TaTi₂HfN₄ in Pmm2, orthorhombic, Ti_Ta× defect, 32-atom host supercell
functional: r2SCAN
mean outward relaxation of the nearest neighbours around the defect: 0.003 Å
maximum atomic displacement in the host lattice: 0.031 Å

Sn₆AuPd₈ in R3̄, rhombohedral, v_Sn× defect, 30-atom host supercell
functional: r2SCAN
mean outward relaxation of the nearest neighbours around the defect: -0.028 Å
maximum atomic displacement in the host lattice: 0.397 Å

AlIn₅P₄Sb₂ in P3m1, trigonal, Al_Sb× defect (site 2 of 2), 36-atom host supercell
functional: r2SCAN
mean outward relaxation of the nearest neighbours around the defect: -0.151 Å
maximum atomic displacement in the host lattice: 0.211 Å

ordered Hf₀.₂₅Zr₀.₇₅ in Pmm2, orthorhombic, v_Zr× defect (site 3 of 3), 32-atom host supercell
functional: r2SCAN
mean outward relaxation of the nearest neighbours around the defect: -0.026 Å
maximum atomic displacement in the host lattice: 0.057 Å

Ag₃Hf in P4/nmm, tetragonal, v_Hf× defect, 32-atom host supercell
functional: r2SCAN
mean outward relaxation of the nearest neighbours around the defect: -0.074 Å
maximum atomic displacement in the host lattice: 0.304 Å

Cu₄Au in Immm, orthorhombic, v_Cu× defect (next to 4 Au and 8 Cu), 35-atom host supercell
functional: r2SCAN
mean outward relaxation of the nearest neighbours around the defect: -0.029 Å
maximum atomic displacement in the host lattice: 0.073 Å

GaBP₂ in Pmc2₁, orthorhombic, v_B× defect, 32-atom host supercell
functional: r2SCAN
mean outward relaxation of the nearest neighbours around the defect: -0.044 Å
maximum atomic displacement in the host lattice: 0.284 Å

InBa₃Se₄Cl in I4/mcm, tetragonal, v_Cl× defect, 36-atom host supercell
functional: r2SCAN
remark: doubtful: the cell's symmetry or starting geometry may have kept it from a lower structure
mean outward relaxation of the nearest neighbours around the defect: 0.141 Å
maximum atomic displacement in the host lattice: 0.209 Å

InAu2Bi in Pm, neutral In vacancy, 24-atom cell
functional: r2SCAN
mean outward relaxation of the nearest neighbours around the defect: 0.198 Å
maximum atomic displacement in the host lattice: 0.380 Å

MgCoNi2C in P4/mmm, neutral Co-on-Ni antisite, 30-atom cell
functional: r2SCAN
mean outward relaxation of the nearest neighbours around the defect: -0.013 Å
maximum atomic displacement in the host lattice: 0.026 Å

Sr2AlBiO6 in I4/m, neutral O vacancy (6-fold site), 30-atom cell
functional: r2SCAN
mean outward relaxation of the nearest neighbours around the defect: 0.008 Å
maximum atomic displacement in the host lattice: 0.194 Å

MoTi₂Ba₃O₉ in P3̄m1, trigonal, v_O× defect (next to 1 Mo and 1 Ti), 30-atom host supercell
functional: r2SCAN
mean outward relaxation of the nearest neighbours around the defect: 0.143 Å
maximum atomic displacement in the host lattice: 0.190 Å

Bi₂Pd₉Hf in P4/mmm, tetragonal, Bi_Pd× defect (site 1 of 4), 24-atom host supercell
functional: r2SCAN
remark: doubtful: the cell, or its vacuum, may be too small for this result
mean outward relaxation of the nearest neighbours around the defect: 0.042 Å
maximum atomic displacement in the host lattice: 0.063 Å

Zn₃CuRh₄ in I4/mmm, tetragonal, Rh_Cu× defect, 32-atom host supercell
functional: r2SCAN
mean outward relaxation of the nearest neighbours around the defect: 0.044 Å
maximum atomic displacement in the host lattice: 0.080 Å

BiTiHf in Pnma, orthorhombic, Bi_Hf× defect, 24-atom host supercell
functional: r2SCAN
mean outward relaxation of the nearest neighbours around the defect: 0.066 Å
maximum atomic displacement in the host lattice: 0.227 Å

GaLa₅Te₈ in I4̄, tetragonal, v_La× defect (site 2 of 2), 28-atom host supercell
functional: PBEsol
mean outward relaxation of the nearest neighbours around the defect: 0.000 Å
maximum atomic displacement in the host lattice: 1.076 Å

ordered YSc₀.₅In₀.₅N₂ in Cmmm, orthorhombic, v_In× defect, 32-atom host supercell
functional: r2SCAN
mean outward relaxation of the nearest neighbours around the defect: 0.188 Å
maximum atomic displacement in the host lattice: 0.190 Å

AuPtCa₂N in P4/mmm, tetragonal, v_Pt× defect, 30-atom host supercell
functional: r2SCAN
mean outward relaxation of the nearest neighbours around the defect: -0.007 Å
maximum atomic displacement in the host lattice: 0.102 Å

anti-B-sesquioxide-type trimagnesium dinitride in C2/m, monoclinic, v_N× defect (site 2 of 3), 45-atom host supercell
functional: r2SCAN
mean outward relaxation of the nearest neighbours around the defect: 0.082 Å
maximum atomic displacement in the host lattice: 0.214 Å

NiTiSi₄ in C2/m, monoclinic, Ni_Si× defect (next to 1 Ni, 3 Si and 3 Ti), 36-atom host supercell
functional: r2SCAN
mean outward relaxation of the nearest neighbours around the defect: -0.044 Å
maximum atomic displacement in the host lattice: 0.119 Å

AuPd₆Ba₂B in R3̄m, rhombohedral, Pd_Au× defect, 40-atom host supercell
functional: r2SCAN
mean outward relaxation of the nearest neighbours around the defect: -0.009 Å
maximum atomic displacement in the host lattice: 0.025 Å

ZrSnS2Se2 in Cc, neutral Se vacancy (next to 2 Sn and 1 Zr), 24-atom cell
functional: r2SCAN
mean outward relaxation of the nearest neighbours around the defect: 0.148 Å
maximum atomic displacement in the host lattice: 0.394 Å

W₂Ta₃N₅ in P6̄m2, hexagonal, v_N× defect (site 3 of 3), 40-atom host supercell
functional: r2SCAN
mean outward relaxation of the nearest neighbours around the defect: -0.003 Å
maximum atomic displacement in the host lattice: 0.046 Å

Ba2Pd6GeAs in R-3m, neutral Ba vacancy, 30-atom cell
functional: PBEsol
mean outward relaxation of the nearest neighbours around the defect: -0.047 Å
maximum atomic displacement in the host lattice: 0.473 Å

Ta2RuAl3 in P63/mmc, neutral Ru vacancy, 36-atom cell
functional: r2SCAN
mean outward relaxation of the nearest neighbours around the defect: -0.111 Å
maximum atomic displacement in the host lattice: 0.136 Å

Zr₅Ge₂Sb in Fmmm, orthorhombic, Zr_Ge× defect, 32-atom host supercell
functional: r2SCAN
mean outward relaxation of the nearest neighbours around the defect: 0.068 Å
maximum atomic displacement in the host lattice: 0.155 Å

MgCdZn2Se4 in P3m1, neutral Mg-on-Cd antisite, 32-atom cell
functional: HSE06
mean outward relaxation of the nearest neighbours around the defect: -0.066 Å
maximum atomic displacement in the host lattice: 0.084 Å

Zn7S6Te in R3m, neutral S vacancy (site 6 of 6), 42-atom cell
functional: r2SCAN
mean outward relaxation of the nearest neighbours around the defect: -0.136 Å
maximum atomic displacement in the host lattice: 0.666 Å

ordered In₀.₅Al₀.₅As₀.₃₇₅Sb₀.₆₂₅ in Fmm2, orthorhombic, v_Al× defect (next to 2 As and 2 Sb), 32-atom host supercell
functional: r2SCAN
mean outward relaxation of the nearest neighbours around the defect: -0.179 Å
maximum atomic displacement in the host lattice: 0.260 Å

Mg2Pb5S5Se2 in Cm, neutral Se-on-Pb antisite (site 5 of 5), 42-atom cell
functional: r2SCAN
mean outward relaxation of the nearest neighbours around the defect: 0.047 Å
maximum atomic displacement in the host lattice: 0.471 Å

Sn₃Pd₂PtY₃ in P31m, trigonal, Pd_Y× defect, 27-atom host supercell
functional: r2SCAN
mean outward relaxation of the nearest neighbours around the defect: -0.042 Å
maximum atomic displacement in the host lattice: 0.169 Å

W₂TaN₃ in P3m1, trigonal, v_N× defect (site 4 of 6), 48-atom host supercell
functional: r2SCAN
mean outward relaxation of the nearest neighbours around the defect: 0.209 Å
maximum atomic displacement in the host lattice: 0.853 Å